Computed values

When a vacancy–hydrogen defect pair (V_Ge–Hᵢ) in diamond-cubic germanium (at the measured lattice, charge -3, atom: Ge with 1 H at 1.54 Å and 3 Ge at 2.43 to 2.44 Å, 1.5 Å from the defect) is calculated with HSE06 ΔSCF on r²SCAN geometries (remark: such values missed their lab check; one k-point can split like atoms by about 0.3 eV), the core-level Ge 2p binding-energy shift (relative to the perfect crystal) is -0.64 eV.